First-principles data

Q: What does SevenNet-0 (machine-learned potential) give for Mn4NiAuN2 (P-6m2)?
A: The cell volume per atom is 12 A^3/atom.

Q: What does r2SCAN give for SrCuAs (P6₃/mmc, no. 194) (remark: doubtful: the gap is so narrow that the bands may be crossed or inverted)?
A: The theoretical bandgap energy is 0.1 eV.

Q: What does HSE06 give for Cd substituting for Ca in Ca2PdAu (P4/mmm) (1 in 16)?
A: The mean density of states in a window of roughly ±0.4 eV centred on E_F is 0.352 states/eV per atom.

Q: What does r2SCAN give for a (001)-oriented surface of Y₃Au₄Ga₂ (C2/m, no. 12) (7.7 Å thick)?
A: The work function φ is 4.0 eV.

Q: What does vdW-DF2 give for a (110) film of TiRh₈ (~11 Å thick ({100} of the parent cubic lattice), outermost Rh replaced by Pd)?
A: The work function φ is 4.9 eV.

Task: estimate the r2SCAN+D3(BJ) result for a (10-10)-oriented surface of Mg₂Pd₃Sn (P-3m1, no. 164) (11.7 Å thick).
Answer: work function φ 3.7 eV

Task: estimate the PBEsol result for Ba₃SrCa₄Sn₄ (Pm, no. 6).
Answer: BaCaSn–SrCaSn mixing energy (Pnma endmembers as reference) 2.129 meV atom⁻¹

Q: What does HSE06 give for a (110)-oriented surface of RuIrO₄ (I4₁md, no. 109) (6.7 Å thick) (remark: doubtful: it includes the strain energy of another functional's geometry)?
A: The γ_surf is 2.2 J/m2.

Q: What does r2SCAN+rVV10 give for Mn₂ZnGa (Fm-3m, no. 225)?
A: The cell volume per atom is 14 A^3/atom.

Task: estimate the PBEsol result for Nb substituting for Ir in IrN2 (P21/c) (4.17% Nb).
Answer: theoretical largest E_g near the Fermi energy 0.292 eV and theoretical gap between the highest occupied and lowest unoccupied levels 0.292 eV

Q: What does PBEsol give for a (100) film of MoIr8 (about 8 Å thick ({110} on the underlying cubic axes))?
A: The a-axis length is 3.834 Å, the length of lattice vector b is 8.147 Å, the average nearest-neighbour interatomic distance is 2.602 Å and the out-of-plane distance between the outermost atoms is 6.573 Å.

Q: What does PBEsol give for Mg-site Au (AuMg) in Mg₂C₃ (C2/m, no. 12) (1 of 16 replaced)?
A: The substitution energy E_sub is 3.1 eV.

Task: estimate the r2SCAN result for Sn-site vanadium in wurtzstannite Cu₂ZnSnS₄ (1 of 4 replaced).
Answer: M_tot per cell 1 μ_B and maximum local spin moment 1.285 μ_B

Task: estimate the PBEsol result for Si substituting for Sb in Ca3InNSb2 (Immm) (1 in 10).
Answer: mean density of states in a window of roughly ±0.4 eV centred on E_F 0.275 states/eV per atom

Q: What does HSE06 give for the (110) surface of ZnGa4Al5 (P2/m) (4.1 Å film)?
A: The mean density of states in a window of roughly ±0.2 eV centred on E_F is 0.328 states/eV per atom.

Q: What does r2SCAN give for Re substituting for Mn in RbMnO4 (Pnma) (1 in 4)?
A: The substitution energy E_sub is -2.6 eV.